| crystal | symmetry | case | method | remark | shortest Ga-As distance (among the unstrained crystal's neighbours, at the highest stress) [Å] | longest Ga-As distance (among the unstrained crystal's neighbours, at the highest stress) [Å] |
|---|---|---|---|---|---|---|
| GaAs | F-43m, No. 216 | [100] tensile test at a constant confining pressure of 8 GPa, other stresses relaxed, stress and strain measured from the hydrostatically compressed state | DFT-r2SCAN | past the first instability in r2SCAN | 2.53 | 2.53 |